Simulation summary

| formula | symmetry | case | theory | remark | result |
|---|---|---|---|---|---|
| 4H-SiC | P63mc | vanadium (V, which isn't a vacancy) on Si's site next to interstitial H, in its lowest form at each charge | HSE06 hybrid DFT | not checked against measurements | trap level Et − Ev (0/+1) 1.26 eV; pressure derivative of the (+1/0) level position above the valence-band maximum 5 meV/GPa; pressure coefficient of EC − ε(+1/0) -2 meV/GPa |
| monoclinic HfO2 | - | nickel at an interstitial site, net spin 1 μB at charge -1 and 0 μB at charge -2 | HSE06 hybrid DFT | one charge is never the lowest (negative U) | trap level Et − Ev (-2/-1) 5.11 eV; trap depth Ec − Et (-2/-1) 0.61 eV |
| alpha-Ge | - | arsenic–vacancy pair, net spin 0 μB at charge -1 and 1 μB at charge -2 | HISS | the spin is unsure; this method missed its lab check | trap level Et − Ev (-2/-1) 0.55 eV; trap depth Ec − Et (-2/-1) 0.52 eV |
| beta-Ga2O3 | C2/m | silicon replacing gallium adjacent to lithium replacing gallium, in its lowest form at each charge | HSE06 hybrid DFT | its two charges lie on unlike sites or axes; not checked against measurements | trap level Et − Ev (-1/0) 1.34 eV; pressure derivative of the (0/-1) level position above the valence-band maximum 8 meV/GPa; pressure coefficient of EC − ε(0/-1) 38 meV/GPa |
| interstitial Sn in a-SiCN:H with 21 at.% H | - | mean over cells' lowest sites | PBEsol on r2SCAN geometries | not checked against measurements; the glass is a bond-switching model; the guest binds to a flaw of the glass in some cells; charge or spin leaves the guest in some cells; a charge between them is left out, as it didn't stay on the guest; inside a band | trap level Et − Ev (+2/+4) -0.11 eV |
| alpha-Al2O3 | R-3c | Mn on Al's site, net spin 4 μB at charge 0 and 5 μB at charge -1 | HSE06 hybrid DFT | - | trap level Et − Ev (-1/0) 3.86 eV; trap depth Ec − Et (-1/0) 4.25 eV |
| ZrHfO4 | Pc | hydrogen at an interstitial site adjacent to an oxygen-site vacancy, on the O site with 1 Hf + 2 Zr neighbours at a mean 2.11 Å, net spin 0 μB at charge -1 and 1 μB at charge -2, in a metastable form at charge -1 | HSE06 hybrid DFT | - | trap level Et − Ev (-2/-1) 5.06 eV; trap depth Ec − Et (-2/-1) 0.56 eV |
| 3C-GaP | - | niobium replacing gallium | HSE06 hybrid DFT | less sure for a partly filled d or f shell | trap level Et − Ev (0/+1) 0.52 eV; trap depth Ec − Et (0/+1) 1.74 eV; trap level Et − Ev (-1/0) 2.10 eV; trap depth Ec − Et (-1/0) 0.16 eV |
| AlGa7As8 | F-43m | rhenium replacing gallium, an ordered alloy, on the 4a site with 4 As neighbours at a mean 2.46 Å | DD-RSH-CAM | spin-orbit coupling matters here, and is left out; less sure for a partly filled d or f shell; a charge may not be stable | trap level Et − Ev (-1/0) 1.62 eV; trap depth Ec − Et (-1/0) 0.09 eV |
| diamond cubic Si | Fd-3m | substitutional bismuth adjacent to substitutional bismuth, net spin 1 μB at charge +1 and 0 μB at charge 0 | r2SCAN meta-GGA | one charge is never the lowest (negative U); it has rearranged away from the named sites; the pair isn't bound at some charges; this method missed its lab check | trap level Et − Ev (0/+1) 0.63 eV; trap depth Ec − Et (0/+1) 0.14 eV |
| YAl3N4 | Cm | Re on Y's site, an ordered alloy | r2SCAN with HSE06 band edges | spin-orbit coupling matters here, and is left out; less sure for a partly filled d or f shell; a charge may not be stable; an unsure finite-size correction; the carriers may be the host's own; the host's gap may be too narrow | trap level Et − Ev (+3/+4) 0.28 eV; trap depth Ec − Et (+3/+4) 3.43 eV |
| GaAl7N8 | Cm | Ir on Ga's site, an ordered alloy | r2SCAN with HSE06 band edges | spin-orbit coupling matters here, and is left out; less sure for a partly filled d or f shell; a charge may not be stable; an unsure finite-size correction; the host's gap may be too narrow | trap level Et − Ev (-3/-2) 5.10 eV; trap depth Ec − Et (-3/-2) 0.13 eV |